BEEF-vdW run on cesium manganese tribromide (P6_3/mmc) (remark: not the ground state; doubtful) finished: hole mass (harmonic mean over directions) = 1.473 m_e
PBEsol run on GaCoF6 (R-3) finished: volume = 11.8 Å³/atom
MACE-MPA-0 (machine-learned potential) run on Au5SnAs2 (Immm) (remark: doubtful: it relaxed to a cell whose proportions differ from the given one's by over 8%; without LO-TO splitting) finished: highest zone-center phonon frequency = 134 cm-1
BEEF-vdW run on Sr3Ga2As4 (C2/m) finished: density of states within about 0.2 eV of the Fermi level = 0.079 states/eV per atom
PBEsol run on rock-salt yttrium monoselenide finished: elastic constant C44 = 14.91 GPa, Poisson's ratio (Hill average) = 0.319, longitudinal speed of sound in a polycrystal = 4.735 km/s, transverse speed of sound in a polycrystal = 2.441 km/s, elastic Debye temperature = 285.9 K
rVV10 run on C42H24N16Te2 (P-1) (remark: without LO-TO splitting) finished: highest zone-center phonon frequency = 3195 cm-1
r2SCAN run on Ru-Co-Al compound RuCo4Al5 (Cmmm) finished: formation energy = -0.61 eV/atom
r2SCAN run on Ru-Pt-Ni compound Ru4PtNi (Cm), Cm order with 38% unlike pairs finished: density = 13.62 g/cm³, mean distance to the nearest neighbour = 2.590 Å, lattice constant a = 10.81 Å, lattice constant b = 8.522 Å, lattice constant c = 7.095 Å, β of the conventional cell = 100.9 °
MACE-MPA-0 (machine-learned potential) run on U-Rh-In compound URhIn (P-62m) finished: volume = 21.0 Å³/atom
r2SCAN run on Co-Ni compound Co3Ni (Pmmn) finished: density of states within about 0.2 eV of the Fermi level = 0.563 states/eV per atom, spin polarisation near the Fermi level = -60.60 %, largest spin moment on one atom = 1.846 μB
rev-vdW-DF2 run on HgO (P3221), +1% uniaxial strain along [11-20] (remark: doubtful) finished: hole mass (harmonic mean over directions) = 1.645 m_e
PET-OMat-S (machine-learned potential) run on Ta-W-Ru compound Ta5W4Ru (P4/mmm) finished: lowest optical phonon at the zone centre (negative if imaginary) = 43.51 cm⁻¹